We ran PBEsol ΔSCF on r²SCAN geometries on Au on Al's site in wurtzite AlN in P63mc (charge -2, atom: N with 3 Al at 1.82 Å and 1 Au at 2.21 Å, 2.2 Å from the defect) (remark: such values missed their lab check) and found that its core-level N 1s binding-energy shift (relative to the perfect crystal) is -1.46 eV.
We ran harmonic transition-state theory on RPBE//rev-vdW-DF2 on the reaction Hf(CH3)2Cp2* → Hf(cyclo[CCHCHCHCH])(CH3)2(Cp)* + H* on Hf/N-terminated HfN(100) (remark: an adsorbed state has a lower form, perhaps behind a barrier; the saddle has no imaginary mode on a rigid slab; the reactant is unbound in this method, so this means little) and found that its log10 of the forward rate constant in s⁻¹ (200 °C) is 2.7, its log10 of the forward rate constant in s⁻¹ (300 °C) is 4.1 and its log10 of the forward rate constant in s⁻¹ (400 °C) is 5.2.
When the reaction HBr(g) → HBr(surface, split or whole) on initially clean α-Al2O3(0001) surface after adsorption of 7.3 HBr molecules per nm² (surface area of 1.37 nm² per cell) is calculated with HSE06//r²SCAN+rVV10 (remark: not checked against measurements; a rebuilt layer, which a real surface needn't reach), the mean reaction energy (from 5.1 per nm² up to this coverage) is -0.17 eV.
We ran PBEsol on a 6-atom Pt cluster on the bare RuO2(110) surface (unreacted on the surface) (remark: the same calculation in r2SCAN+rVV10 missed its lab check; the slab's magnetism may be an artefact) and found that its energy of the heaped or upright form less the flat-lying form is 0.08 eV.